1. manganese-containing Σ = 3 (112)[11̄0] symmetrical tilt boundary in face-centred cubic Ir, substituting for Ir, 2.76 solute atoms per nm²: r²SCAN shortest Mn-Ir distance 2.67 Å, Bader charge of the Mn solute 1.02 e, expansion normal to the boundary, relative to the clean one -0.02 Å, magnetic moment of the Mn solute 3.47 μB